Calculated properties

| compound | symmetry | system | theory | remark | calculated band gap [eV] |
|---|---|---|---|---|---|
| Ca5PdAg4 | P4/mmm | (110) surface, 5.1 Å film | r²SCAN | - | 0.00 |
| OS2Sb2(100) surface | Cmc21 | 7.7 Å thick film | HSE06 | doubtful: the cells may differ in a second way, such as a distortion that only some of them made, so their differences needn't come from the stated change | 2.09 |
| CoSc3Zn2(110) surface | P4/mmm | 9.0 Å thick film | PBEsol | - | 0.00 |
| MnPPt5 | P4/mmm | - | HISS | - | 0.00 |
| LiNbO2(11-20) surface | R3m | 7.2 Å thick film | PBEsol | - | 0.32 |
| AlCaMg(10-10) surface | P-62m | 20.3 Å thick film | LDA | - | 0.00 |
| LaCu2InO4 | P-3m1 | (11-20) surface, 7.2 Å film | HSE12s+SOC | - | 2.08 |
| Ag2Al(010) surface | Cm | 7.3 Å thick film | HSE06 | - | 0.00 |